Simulation summary

1. Ba2 O5 Ru1 in I4mm, No. 107: r²SCAN theoretical density 5.43 g/cc, ΔE vs. competing phases 106 meV per atom, cohesion energy 5.13 eV atom⁻¹
2. Cs1 Sb1 Se2 in P2_1/c, No. 14: r²SCAN theoretical density 4.64 g/cc, ΔE vs. competing phases -18 meV per atom, cohesion energy 2.92 eV atom⁻¹; vs lab value: density = 4.92 g/cm³ (direct density measurement)
3. C1 N2 Zn1 in I-42d, No. 122: r²SCAN theoretical density 3.35 g/cc, ΔE vs. competing phases -131 meV per atom, cohesion energy 4.81 eV atom⁻¹
4. O32 Pb8 Te5 U3 in P-1, No. 2: HSE06 theoretical density 8.26 g/cc, ΔE vs. competing phases 11 meV per atom
5. Ga1 Nb4 Ni1 in P4/mcc, No. 124: r²SCAN theoretical density 8.46 g/cc, ΔE vs. competing phases 28 meV per atom, cohesion energy 5.78 eV atom⁻¹, N(EF) 0.76 per eV per atom
6. B1 Fe2 Ni1 in Pnma, No. 62: r²SCAN theoretical density 7.70 g/cc, ΔE vs. competing phases 72 meV per atom, cohesion energy 5.19 eV atom⁻¹, N(EF) 0.50 per eV per atom
7. Ge2 O6 Pb1 in P4_2/mnm, No. 136: r²SCAN theoretical density 7.69 g/cc, ΔE vs. competing phases 89 meV per atom, cohesion energy 4.52 eV atom⁻¹
8. BaHfN2 in P4/nmm: r2SCAN+rVV10 theoretical density 8.04 g/cc, ΔE vs. competing phases -111 meV per atom, cohesion energy 6.28 eV atom⁻¹
9. F6 Li2 Mn1 in P4_2/mnm, No. 136: r2SCAN+U theoretical density 3.34 g/cc, ΔE vs. competing phases -82 meV per atom
10. ordered Hf0.5Zr0.5C in P4/mmm, No. 123: r²SCAN theoretical density 9.54 g/cc, ΔE vs. competing phases 5 meV per atom, cohesion energy 7.86 eV atom⁻¹, N(EF) 0.12 per eV per atom
11. Nb1 S4 Se2 Ta2 in Cm, No. 8: r2SCAN+rVV10 theoretical density 6.60 g/cc, ΔE vs. competing phases 12 meV per atom, cohesion energy 5.67 eV atom⁻¹, N(EF) 0.22 per eV per atom
12. O1 Ti4 in Pmmm, No. 47: r²SCAN theoretical density 4.88 g/cc, ΔE vs. competing phases 16 meV per atom, cohesion energy 5.52 eV atom⁻¹, N(EF) 0.66 per eV per atom
13. Ba3 Sn2 in P4_32_12, No. 96: r2SCAN+rVV10 theoretical density 5.49 g/cc, ΔE vs. competing phases -14 meV per atom, cohesion energy 3.56 eV atom⁻¹
14. antiperovskite La3InO in Pm-3m: r2SCAN+rVV10 theoretical density 7.01 g/cc, ΔE vs. competing phases -75 meV per atom, cohesion energy 5.26 eV atom⁻¹, N(EF) 0.52 per eV per atom
15. zircon-type ScVO4: r²SCAN theoretical density 3.78 g/cc, ΔE vs. competing phases -55 meV per atom, cohesion energy 6.46 eV atom⁻¹; vs lab value: density = 3600 kg/m³, or 3.6 g/cm³
16. Sc3Te2Se2 in C2/m: r²SCAN theoretical density 5.11 g/cc, ΔE vs. competing phases 19 meV per atom, cohesion energy 4.79 eV atom⁻¹, N(EF) 0.33 per eV per atom
17. Zn2AsN3 in Cmc21: r²SCAN theoretical density 5.97 g/cc, ΔE vs. competing phases 3 meV per atom, cohesion energy 3.46 eV atom⁻¹
18. Ni4 Sn1 in Imma, No. 74: r²SCAN theoretical density 9.56 g/cc, ΔE vs. competing phases 73 meV per atom, cohesion energy 4.41 eV atom⁻¹, N(EF) 0.85 per eV per atom
19. F4 Li2 Ni1 in Imma, No. 74: r2SCAN+U theoretical density 3.49 g/cc, ΔE vs. competing phases 6 meV per atom; vs lab value: F4 Li2 Ni1 (inverse spinel, Fd-3m): density = 3.44 g/cm³
20. La4Co2Sn5 in C2/m: r²SCAN theoretical density 7.19 g/cc, ΔE vs. competing phases 76 meV per atom, cohesion energy 4.41 eV atom⁻¹, N(EF) 0.48 per eV per atom
21. O4 W1 Zn2 in C2/c, No. 15: r2SCAN+U theoretical density 6.71 g/cc, ΔE vs. competing phases 133 meV per atom
22. SrCuO2 in Cmcm: r2SCAN+U theoretical density 5.33 g/cc, ΔE vs. competing phases -8 meV per atom; vs lab value: density = 5.32 g/cm³ (single crystal, X-ray density)
23. F3 O3 V2 in P1, No. 1: r2SCAN+U theoretical density 3.44 g/cc, ΔE vs. competing phases 23 meV per atom
24. Sr2NiTaO6 in I4/m: r²SCAN theoretical density 7.07 g/cc, ΔE vs. competing phases 28 meV per atom, cohesion energy 6.07 eV atom⁻¹, N(EF) 0.08 per eV per atom